Computed values

| compound | system | theory | remark | segregation energy from a substitutional site in bulk NiAl (negative if bound) (most stable site) [eV] |
|---|---|---|---|---|
| interfacial Mn replacing Ni in the CSL-matched interface of bcc Ta(110) with NiAl(110) | one impurity atom per 0.70 nm², near-coincidence match of 2:3 surface cells, in-plane rotation 0°, misfit accommodated by straining the tantalum 0.1% and 0.1% | r2SCAN | not checked against measurements; an idealized interface, with no sites tried inside the Ta | -0.45 |
| Ni-substituting W at the [001] symmetric tilt Σ5 (210) grain boundary in CsCl-type NiAl | A = 0.73 nm² per solute | r2SCAN | not checked against measurements | -0.36 |
| substitutional Ru on Ni sites at the NiAl(110)/TaN(0001) interface (WC-type TaN, Ta-terminated) | area per solute 1.51 nm², supercell with 13:20 surface cells, rotation angle 16.1°, in-plane strains in TaN of 1.5% and -0.6% | r2SCAN | not checked against measurements; an idealized interface, with no sites tried inside the TaN | -0.18 |
| NiAl(110)/O-terminated α-quartz SiO2(0001) coincidence interface with Co substituted on Al sites | area per solute 1.74 nm², supercell with 15:8 surface cells, rotation angle 30°, in-plane strains in SiO2 of 2.9% and 0.8% | r2SCAN | not checked against measurements; an idealized interface, with no sites tried inside the SiO2; the partner has distorted | -0.21 |
| Mn substituting for Ni at the coincidence interface of NiAl(110) with Ru(0001) | one solute atom per 0.93 nm², matched at 8:15 surface cells, rotated by 30°, Ru strained by -0.2% and -2.2% | RPBE | not checked against measurements; an idealized interface, with no sites tried inside the Ru | -0.66 |